Computed values

Crystal; System; Method; Remark; Result
pair of neutral As and Ru atoms in vacuum; lowest electronic state found, relative to the separated-atom limit; scalar-relativistic r2SCAN; not checked against measurements; "interatomic potential energy U(r) at r = 1.3 Å 37.88 eV; interatomic potential energy U(r) at r = 1.4 Å 22.27 eV; interatomic potential energy U(r) at r = 1.5 Å 12.36 eV; interatomic potential energy U(r) at r = 1.6 Å 6.094 eV; interatomic potential energy U(r) at r = 1.8 Å -0.260 eV; interatomic potential energy U(r) at r = 2 Å -2.379 eV"
pair of neutral H and Li atoms in vacuum; lowest electronic state found, relative to the separated-atom limit; scalar-relativistic MP2; not checked against measurements; "interatomic potential energy U(r) at r = 1.1 Å -0.745 eV; interatomic potential energy U(r) at r = 1.2 Å -1.433 eV"
an isolated pair of neutral Cl and Y atoms; lowest electronic state found, relative to the separate atoms; scalar-relativistic MP2; not checked against measurements; "interatomic potential energy U(r) at r = 0.2 Å 11992.2 eV; interatomic potential energy U(r) at r = 0.35 Å 3332.1 eV; interatomic potential energy U(r) at r = 0.4 Å 2406.3 eV; interatomic potential energy U(r) at r = 0.45 Å 1721.4 eV; interatomic potential energy U(r) at r = 0.5 Å 1251.5 eV; interatomic potential energy U(r) at r = 0.6 Å 717.2 eV"
pair of neutral Ar and Pd atoms in vacuum; lowest electronic state found, relative to the separated-atom limit; scalar-relativistic CCSD(T); not checked against measurements; "interatomic potential energy U(r) at r = 1.3 Å 30.97 eV; interatomic potential energy U(r) at r = 1.4 Å 20.08 eV; interatomic potential energy U(r) at r = 1.5 Å 12.84 eV; interatomic potential energy U(r) at r = 1.6 Å 8.044 eV; interatomic potential energy U(r) at r = 1.8 Å 2.906 eV; interatomic potential energy U(r) at r = 2 Å 0.870 eV"